According to CCSD(T)//ωB97X-D3(BJ), the gas-phase dissociative electron attachment e⁻ + SiCl(OEt) → Si(OEt)⁻ + Cl (remark: not checked against measurements) has a thermochemical threshold energy at 0 K of 4.18 eV.

According to r2SCAN-D4//ωB97X-D3(BJ), the gas-phase dissociative electron attachment e⁻ + InMe2(NH3) → InMe(NH3)⁻ (as loosely held pieces) + CH3 (remark: not checked against measurements) has a thermochemical threshold energy at 0 K of 1.13 eV.

At the PBE0-D3(BJ)//ωB97X-D3(BJ) level, the gas-phase dissociative ionization e⁻ + nBuNH2 → CH3CH2CH2CH2NH⁺ (rearranged) + H + 2 e⁻ (parent molecule: butylamine) shows a thermochemical threshold energy at 0 K of 9.24 eV.

At the ωB97M-V//ωB97X-D3(BJ) level, the gas-phase reaction e + MoH2F4 → MoHF4 + H⁺ + 2e (remark: not checked against measurements) shows a thermochemical threshold energy at 0 K of 14.94 eV.

According to PBE0-D3(BJ)//ωB97X-D3(BJ), dissociative electron attachment to gas-phase MoO2F2 yielding MoO2F⁻ + F (remark: not checked against measurements) has a thermochemical threshold energy at 0 K of 3.39 eV.

At the B2GP-PLYP-D3(BJ)//ωB97X-D3(BJ) level, the dissociative ionization channel e⁻ + SnH2F → SnH2⁺ + F + 2e⁻ (gas phase, cation as an ion–neutral complex) (remark: not checked against measurements) shows a thermochemical threshold energy at 0 K of 11.45 eV.

According to ωB97M-V//ωB97X-D3(BJ), the reaction SnCl2(C2H4)(g) + e⁻ → SnCl2⁻(g) + C2H4(g) (remark: not checked against measurements) has a thermochemical threshold energy at 0 K of -1.26 eV.

At the r2SCAN-D4//ωB97X-D3(BJ) level, the gas-phase reaction e + BClI2 → BI2 + Cl⁺ + 2e (remark: not checked against measurements) shows a thermochemical threshold energy at 0 K of 17.82 eV.

According to CCSD(T)//ωB97X-D3(BJ), the gas-phase reaction e + BCl2Br → BCl2 + Br⁺ + 2e (remark: not checked against measurements) has a thermochemical threshold energy at 0 K of 15.91 eV.

According to PBE0-D3(BJ)//ωB97X-D3(BJ), the gas-phase ion-pair formation e⁻ + TeCl(NMe2) → TeCl⁻ + NMe2⁺ + e⁻ (remark: not checked against measurements; a ground state's spin is unsure; the ion is taken intact, though it has a lower isomer) has a thermochemical threshold energy at 0 K of 8.33 eV.

At the r2SCAN-D4//ωB97X-D3(BJ) level, the gas-phase dissociative electron attachment e⁻ + Ta(NtBu)H2 → Ta(NtBu)H⁻ + H (remark: not checked against measurements) shows a thermochemical threshold energy at 0 K of 2.33 eV.

According to B2GP-PLYP-D3(BJ)//ωB97X-D3(BJ), the gas-phase dissociative electron attachment e⁻ + Mg(NHMe)2 → Mg(NHMe)⁻ + NHMe (remark: not checked against measurements) has a thermochemical threshold energy at 0 K of 2.15 eV.

At the ωB97M-V//ωB97X-D3(BJ) level, the gas-phase ion-pair formation e⁻ + IrOI → IrO⁺ + I⁻ + e⁻ (remark: not checked against measurements; a ground state's spin is unsure; spin-contaminated) shows a thermochemical threshold energy at 0 K of 9.07 eV.

At the r2SCAN-D4//ωB97X-D3(BJ) level, the gas-phase ion-pair formation e⁻ + GeF4(NCMe) → GeF3(NCMe)⁺ + F⁻ + e⁻ (NCMe: acetonitrile) (remark: not checked against measurements) shows a thermochemical threshold energy at 0 K of 8.68 eV.

According to ωB97M-V//ωB97X-D3(BJ), the dissociation of gas-phase AuCl(NH3) on electron capture into neutral Cl and a loose fragment complex of overall formula Au(NH3)⁻ (remark: not checked against measurements; unsure, as CCSD(T) disagrees) has a thermochemical threshold energy at 0 K of 2.71 eV.

According to B2GP-PLYP-D3(BJ)//ωB97X-D3(BJ), the gas-phase dissociative electron attachment e⁻ + SiMe2(OSiMe3)2 → (CH3)3SiOSi(CH3)OSi(CH3)3 + CH3⁻ (parent molecule: octamethyltrisiloxane) (remark: not checked against measurements) has a thermochemical threshold energy at 0 K of 4.03 eV.

According to PBE0-D3(BJ)//ωB97X-D3(BJ), the gas-phase dissociative ionization e⁻ + SiMe2(SH) → SiMe(SH) + CH3⁺ + 2 e⁻ (remark: not checked against measurements) has a thermochemical threshold energy at 0 K of 12.33 eV.

According to CCSD(T)//ωB97X-D3(BJ), the gas-phase reaction e + SnClBr2 → SnClBr + Br⁺ + 2e (remark: not checked against measurements) has a thermochemical threshold energy at 0 K of 12.99 eV.

According to B2GP-PLYP-D3(BJ)//ωB97X-D3(BJ), the gas-phase dissociative ionization e⁻ + Hf(tBu)(OMe)3 → Hf(tBu)(OMe)2 + OCH3⁺ (rearranged) + 2 e⁻ (remark: not checked against measurements) has a thermochemical threshold energy at 0 K of 12.65 eV.

At the CCSD(T)//ωB97X-D3(BJ) level, the gas-phase dissociative ionization e⁻ + Si(vinyl)4 → Si(vinyl)3⁺ + C2H3 + 2 e⁻ (remark: not checked against measurements) shows a thermochemical threshold energy at 0 K of 10.20 eV.

At the PBE0-D3(BJ)//ωB97X-D3(BJ) level, the gas-phase dissociative electron attachment e⁻ + EtCHO → CH2CHO⁻ + CH3 (parent molecule: propanal) (remark: not checked against measurements) shows a thermochemical threshold energy at 0 K of 1.72 eV.

According to CCSD(T)//ωB97X-D3(BJ), the gas-phase dissociative ionization e⁻ + AlH(SiMe3) → AlH + SiMe3⁺ + 2 e⁻ (remark: not checked against measurements) has a thermochemical threshold energy at 0 K of 7.75 eV.

At the ωB97M-V//ωB97X-D3(BJ) level, the gas-phase dissociative ionization e⁻ + TiCp(NH2)3 → Ti(NH2)3 + Cp⁺ + 2 e⁻ (remark: not checked against measurements) shows a thermochemical threshold energy at 0 K of 11.47 eV.

According to ωB97M-V//ωB97X-D3(BJ), the gas-phase dissociative electron attachment e⁻ + Ta(NMe2)4 → Ta(NMe2)3 + NMe2⁻ (remark: not checked against measurements) has a thermochemical threshold energy at 0 K of 3.16 eV.